DFT results

Task: estimate the ωB97M-V//ωB97X-D3(BJ) result for gaseous V(O)Me2⁻ (anion of: dimethyloxovanadium).
Answer: multiplicity of the electronic ground state 3

Task: estimate the ωB97M-V//ωB97X-D3(BJ) result for gaseous HfCl(OEt)⁻ (anion of: chloro(ethoxo)hafnium).
Answer: multiplicity of the electronic ground state 2

Task: estimate the ωB97M-V//ωB97X-D3(BJ) result for gaseous Rh(hfac)(CO)⁻ (anion of: carbonyl(hexafluoroacetylacetonato)rhodium).
Answer: multiplicity of the electronic ground state 2

Task: estimate the ωB97M-V//ωB97X-D3(BJ) result for gaseous Mo(SiClF2)Cl3.
Answer: ground-state spin multiplicity (2S+1) 3

Q: What does ωB97M-V//ωB97X-D3(BJ) give for gaseous TaHCl2⁻ (anion of: dichlorohydridotantalum) (remark: a ground state's spin is unsure)?
A: The multiplicity of the electronic ground state is 4.

Q: What does ωB97M-V//ωB97X-D3(BJ) give for gaseous IrFCl3⁻ (anion of: trichlorofluoroiridium)?
A: The multiplicity of the electronic ground state is 3.

Q: What does ωB97M-V//ωB97X-D3(BJ) give for gaseous ZrBr3⁻ (anion of: zirconium tribromide) (remark: a ground state's spin is unsure)?
A: The multiplicity of the electronic ground state is 3.

Q: What does ωB97M-V//ωB97X-D3(BJ) give for gaseous Ir(cyclo[CH2CHCHCHCHCH])(MeCp)?
A: The ground-state spin multiplicity (2S+1) is 2.

Task: estimate the ωB97M-V//ωB97X-D3(BJ) result for gaseous Mo(C2Me2)(CO)4⁺ (cation of: (2-butyne)tetracarbonylmolybdenum).
Answer: multiplicity of the electronic ground state 2

Task: estimate the ωB97M-V//ωB97X-D3(BJ) result for gaseous IrCl3⁺ (cation of: iridium trichloride) (remark: a ground state's spin is unsure).
Answer: multiplicity of the electronic ground state 2

Q: What does ωB97M-V//PBE0-D3(BJ) give for gaseous CoCp(CO)(thf) (thf: tetrahydrofuran) (remark: a ground state's spin is unsure)?
A: The ground-state spin multiplicity (2S+1) is 3.

Q: What does ωB97M-V//ωB97X-D3(BJ) give for gaseous WH⁺ (cation of: tungsten monohydride)?
A: The multiplicity of the electronic ground state is 5.

Q: What does ωB97M-V//ωB97X-D3(BJ) give for gaseous Mo(C6H6)⁺ (cation of: (benzene)molybdenum)?
A: The multiplicity of the electronic ground state is 2.

Q: What does ωB97M-V//ωB97X-D3(BJ) give for gaseous Mo(CO)3(CNMe)⁻ (anion of: tricarbonyl(methyl isocyanide)molybdenum)?
A: The multiplicity of the electronic ground state is 2.

Task: estimate the ωB97M-V//ωB97X-D3(BJ) result for gaseous As(SH)⁺ (cation of: (sulfanyl)arsenic).
Answer: multiplicity of the electronic ground state 2

Q: What does ωB97M-V//ωB97X-D3(BJ) give for gaseous TaH2F (name: fluorodihydridotantalum)?
A: The multiplicity of the electronic ground state is 3.

Task: estimate the ωB97M-V//ωB97X-D3(BJ) result for gaseous WF2(OH)⁻ (anion of: difluoro(hydroxo)tungsten).
Answer: multiplicity of the electronic ground state 3

Task: estimate the ωB97M-V//ωB97X-D3(BJ) result for gaseous MnOBr2⁺ (rearranged, cation of: dibromooxomanganese).
Answer: multiplicity of the electronic ground state 5

Task: estimate the ωB97M-V//PBE0-D3(BJ) result for gaseous MoCl4(thf)2 (thf: tetrahydrofuran).
Answer: ground-state spin multiplicity (2S+1) 3

Task: estimate the ωB97M-V//ωB97X-D3(BJ) result for gaseous As(SH)2⁻ (anion of: bis(sulfanyl)arsenic).
Answer: multiplicity of the electronic ground state 1

Task: estimate the ωB97M-V//PBE0-D3(BJ) result for gaseous IrI2 (remark: spin-orbit coupling is treated only roughly).
Answer: ground-state spin multiplicity (2S+1) 4

Q: What does ωB97M-V//ωB97X-D3(BJ) give for gaseous SrI⁻ (anion of: strontium monoiodide)?
A: The multiplicity of the electronic ground state is 1.

Task: estimate the ωB97M-V//ωB97X-D3(BJ) result for gaseous LuI2⁺ (cation of: lutetium diiodide).
Answer: multiplicity of the electronic ground state 1

Task: estimate the ωB97M-V//PBE0-D3(BJ) result for gaseous RhH(PF3)4.
Answer: ground-state spin multiplicity (2S+1) 1